zinc-blende SZn
functional: PBEsol
energy relative to the P63mc phase: -1.41 meV/atom